DFT results

amorphous InGaZnO4, O atom (bonded to 2 In, 1 Ga and 1 Zn; 2.77 Å from the defect) at an O vacancy holding one H (charge +1; as H on metal; the missing O was bonded to 3 In; nearest metals In at 2.0 Å, In at 2.1 Å, In at 2.3 Å, Zn at 3.1 Å and In at 3.1 Å) by HSE06 on r²SCAN geometries (remark: such values missed their lab check; a learned potential made the glass) => C_Q(¹⁷O) -2.30 MHz